Compound	Space group	Theory	Result
monoclinic In₃Rh₂Mg₄	C2/m, no. 12	r²SCAN	mean Bader basin volume V_Bader of Mg 6.8 Å^3; mean Bader basin volume V_Bader of Rh 30.6 Å^3; mean Bader basin volume V_Bader of In 29.3 Å^3
tetragonal Ga₃Zn₄CuBa₂	P4̄m2, no. 115	r²SCAN	mean Bader basin volume V_Bader of Ba 26.1 Å^3; mean Bader basin volume V_Bader of Cu 18.6 Å^3; mean Bader basin volume V_Bader of Zn 19.3 Å^3; mean Bader basin volume V_Bader of Ga 22.4 Å^3
C12H8N2O7S	Cc	r2SCAN+rVV10	mean Bader basin volume V_Bader of C 10.4 Å^3; mean Bader basin volume V_Bader of H 5.8 Å^3; mean Bader basin volume V_Bader of O 16.5 Å^3; mean Bader basin volume V_Bader of N 6.9 Å^3; mean Bader basin volume V_Bader of S 5.4 Å^3
triclinic Tc₃Te₄Cl	P1̄, no. 2	r2SCAN+rVV10	mean Bader basin volume V_Bader of Tc 14.7 Å^3; mean Bader basin volume V_Bader of Te 31.9 Å^3; mean Bader basin volume V_Bader of Cl 28.0 Å^3
monoclinic TiYCsS₄	P2₁/m, no. 11	r2SCAN+rVV10	mean Bader basin volume V_Bader of Cs 38.9 Å^3; mean Bader basin volume V_Bader of Y 15.0 Å^3; mean Bader basin volume V_Bader of Ti 9.8 Å^3; mean Bader basin volume V_Bader of S 32.9 Å^3
triclinic C₆H₇N₅O₄S	P1̄, no. 2	r2SCAN+rVV10	mean Bader basin volume V_Bader of C 9.5 Å^3; mean Bader basin volume V_Bader of H 3.9 Å^3; mean Bader basin volume V_Bader of O 17.0 Å^3; mean Bader basin volume V_Bader of N 13.3 Å^3; mean Bader basin volume V_Bader of S 3.6 Å^3
Ba2Mg4Sn3Bi	P-4m2	r²SCAN	mean Bader basin volume V_Bader of Ba 30.6 Å^3; mean Bader basin volume V_Bader of Mg 8.6 Å^3; mean Bader basin volume V_Bader of Sn 53.1 Å^3; mean Bader basin volume V_Bader of Bi 44.7 Å^3
tetragonal Ga₂CuNiCa	I4̄m2, no. 119	r²SCAN	mean Bader basin volume V_Bader of Ca 13.8 Å^3; mean Bader basin volume V_Bader of Ni 16.9 Å^3; mean Bader basin volume V_Bader of Cu 16.5 Å^3; mean Bader basin volume V_Bader of Ga 19.3 Å^3
monoclinic C₈H₈N₂Se	P2₁/c, no. 14	r2SCAN+rVV10	mean Bader basin volume V_Bader of C 10.0 Å^3; mean Bader basin volume V_Bader of H 6.0 Å^3; mean Bader basin volume V_Bader of N 12.7 Å^3; mean Bader basin volume V_Bader of Se 36.5 Å^3
monoclinic BiY₂H₃	C2/m, no. 12	r²SCAN	mean Bader basin volume V_Bader of Y 15.5 Å^3; mean Bader basin volume V_Bader of Bi 39.2 Å^3; mean Bader basin volume V_Bader of H 8.8 Å^3
monoclinic PdNi₄Se₈	C2/m, no. 12	r²SCAN	mean Bader basin volume V_Bader of Ni 10.5 Å^3; mean Bader basin volume V_Bader of Pd 16.4 Å^3; mean Bader basin volume V_Bader of Se 23.4 Å^3
SrCaNiF6	P-31c	r2SCAN+U	mean Bader basin volume V_Bader of Sr 17.8 Å^3; mean Bader basin volume V_Bader of Ca 11.7 Å^3; mean Bader basin volume V_Bader of Ni 8.8 Å^3; mean Bader basin volume V_Bader of F 16.5 Å^3